{"formula": "tetragonal TlInTe2", "sg": "I4/mcm", "case": "(100) surface, 12.6 Å film", "xc": "HSE06@PBE", "calculated smallest direct gap [eV]": 1.306}
{"formula": "Hf2ZrCN2", "sg": "P-3m1", "case": "neutral carbon on the nitrogen site, simulation box of 24 atoms", "xc": "DFT (PBE)", "density of states within about 0.4 eV of the Fermi level [states/eV per atom]": 0.264}
{"formula": "cobalt ditelluride", "sg": "P-3m1", "case": "sheet, 2L", "xc": "r2SCAN meta-GGA", "density of states within about 0.2 eV of the Fermi level [states/eV per atom]": 0.494}
{"formula": "tin", "sg": "Fm-3m", "case": "(111) surface, slab thickness = 8.2 Å", "xc": "PET-OMAD-S (machine-learned potential)", "surface energy [J/m2]": 0.37, "lab value": "Sn (I41/amd): mean surface energy = 0.685 J/m² (in Sn vapour, wire stretching)"}
{"formula": "ordered W0.5Mo0.5", "case": "(001) film, thickness ≈ 9 Å, indexed as {110} in the underlying cubic cell", "xc": "DFT (PBEsol)", "calculated band gap [eV]": 0.00}
{"formula": "ordered Hf0.75Zr0.25O2", "sg": "Amm2", "case": "neutral vacant oxygen site (site 3 of 6), vs. pure elements, 24 atoms/cell", "xc": "DFT (PBE)", "remark": "doubtful: it includes the strain energy of another functional's geometry", "formation energy [eV]": 5.70}
{"formula": "Fe2CoO3", "sg": "I4/mmm", "case": "(001) surface, slab thickness = 12.6 Å", "xc": "DFT (PBE)", "net magnetic moment [μB/atom]": 1.83}
{"formula": "ordered WSe1.5Te0.5", "sg": "Cm", "case": "substitutional chromium impurity at the tungsten site (site 1 of 3), 1 out of 8", "xc": "rVV10", "remark": "doubtful", "lattice constant a [Å]": 6.794, "lattice constant b [Å]": 27.13, "lattice constant c [Å]": 3.404, "mean distance from the doped site to its 6 nearest neighbours [Å]": 2.516, "change in volume per atom [%]": -0.693}
{"formula": "VMnP", "sg": "P4/nmm", "case": "(100) surface, slab thickness = 3.5 Å", "xc": "revPBE", "remark": "doubtful", "work function [eV]": 3.95}
{"formula": "titanium dioxide", "sg": "P3_121", "case": "(10-11) surface, slab thickness = 3.9 Å", "xc": "DFT (PBE)", "ionization energy [eV]": 7.42, "lab value": "TiO2 (phase not stated): ionisation energy = 7.3 eV"}
{"formula": "Si4H", "case": "sheet", "xc": "SCAN", "ionization energy [eV]": 4.99}
{"formula": "ordered In0.5Ga0.5S", "sg": "R3m", "case": "sheet, 2L", "xc": "PET-OMAD-S+D3(BJ) (machine-learned potential)", "cleavage energy [J/m2]": 0.48}
{"formula": "InAl2P2As", "sg": "P3m1", "xc": "PET-OMat-S (machine-learned potential)", "remark": "without LO-TO splitting", "highest zone-center phonon frequency [cm-1]": 409}
{"formula": "Si2GeSn", "sg": "P3m1", "case": "(11-20) surface, 6.2 Å film, hydrogen-capped", "xc": "DFT (PBEsol)", "electron affinity [eV]": 3.31}
{"formula": "Sc2In3AlN6", "case": "(010) film, slab thickness of about 10 Å, surface indexed in the ordered cell", "xc": "DFT (PBEsol)", "lattice constant a [Å]": 5.490, "lattice constant b [Å]": 5.549, "mean distance to the nearest neighbour [Å]": 2.120, "height between the outermost atoms [Å]": 7.908}
{"formula": "TiNi3Al2", "sg": "P-3m1", "case": "(11-20) surface, slab thickness = 6.1 Å", "xc": "DFT (PBEsol)", "mean distance to the nearest neighbour [Å]": 2.443, "distance between the film's outermost nuclei [Å]": 4.258, "shortest distance between two atoms [Å]": 2.395}
{"formula": "ScAlN2", "sg": "C2/m", "case": "(010) surface, 4.5 Å film", "xc": "DFT (PBE)", "remark": "doubtful: it includes the strain energy of another functional's geometry", "surface energy [J/m2]": 2.89}
{"formula": "nickel", "sg": "Fm-3m", "case": "manganese at a substitutional site, 1 out of 27", "xc": "DFT (PBE)", "lattice constant a [Å]": 3.527, "mean distance from the doped site to its 12 nearest neighbours [Å]": 2.496, "change in volume per atom [%]": 0.633}
{"formula": "zinc-blende cadmium oxide", "case": "(110) surface, slab thickness = 3.5 Å", "xc": "r2SCAN meta-GGA", "calculated smallest direct gap [eV]": 1.234, "lab value": "bulk CdO (rocksalt, Fm-3m): smallest direct gap = 2.3 eV (optical band gap)"}
{"formula": "ordered In0.5GaAl0.5O3", "sg": "Cm", "case": "neutral vacant gallium site (6-fold site), simulation box of 30 atoms", "xc": "r2SCAN+D4", "net spin moment of the cell [μB]": 3, "largest spin moment on one atom [μB]": 0.654}
{"formula": "Sn2GeSeTe2", "sg": "P3m1", "case": "(11-20) surface, slab thickness = 8.7 Å", "xc": "DFT (PBE)", "electron affinity [eV]": 3.99}
{"formula": "HfRhSi", "sg": "P-62m", "xc": "r2SCAN meta-GGA", "density of states within about 0.4 eV of the Fermi level [states/eV per atom]": 0.506}
{"formula": "AgBeP", "sg": "P4/nmm", "xc": "DFT (PBE)", "volume [Å³/atom]": 14.7}
{"formula": "YB2C2", "sg": "P4/mbm", "case": "neutral vacant boron site, vs. pure elements, 40 atoms/cell", "xc": "PET-OMat-S (machine-learned potential)", "formation energy [eV]": 2.78}
{"formula": "MnP-type nickel germanide", "case": "(100) surface, slab thickness = 10.6 Å", "xc": "WC", "density of states within about 0.2 eV of the Fermi level [states/eV per atom]": 0.448}
{"formula": "ordered Al0.125In0.375Ga0.5Sb", "sg": "Cm", "xc": "DFT (PBEsol)", "formation energy [eV/atom]": -0.07}
{"formula": "TaSSe", "sg": "P6_3mc", "xc": "PBE+D3(BJ)", "remark": "doubtful", "density of states within about 0.4 eV of the Fermi level [states/eV per atom]": 0.628}
{"formula": "Pt2AgCu3", "sg": "Amm2", "case": "(010) surface, slab thickness = 3.7 Å", "xc": "EAM (force field)", "surface energy [J/m2]": 1.95}
{"formula": "ordered MgSn0.5Si0.5N2", "sg": "I-4", "case": "(100) surface, slab thickness = 11.8 Å", "xc": "DFT (PBE)", "work function [eV]": 5.33}
{"formula": "Mg2SSe", "sg": "P4/mmm", "case": "(110) surface, 10.6 Å film", "xc": "r2SCAN meta-GGA", "mean distance to the nearest neighbour [Å]": 2.591, "distance between the film's outermost nuclei [Å]": 8.442, "shortest distance between two atoms [Å]": 2.489}
{"formula": "α-PbO2", "sg": "Pbcn", "case": "(100) surface, 7.6 Å film", "xc": "DFT (PBEsol)", "ionization energy [eV]": 7.76}
{"formula": "ordered Zr0.5Ti0.5Si", "sg": "P2_1/m", "xc": "MACE-MPA-0 (machine-learned potential)", "shear modulus (Hill average) [GPa]": 93.90, "Young's modulus (Hill average) [GPa]": 233.0, "Poisson's ratio (Hill average)": 0.241, "longitudinal speed of sound in a polycrystal [km/s]": 7.443, "transverse speed of sound in a polycrystal [km/s]": 4.349, "elastic Debye temperature [K]": 566.0}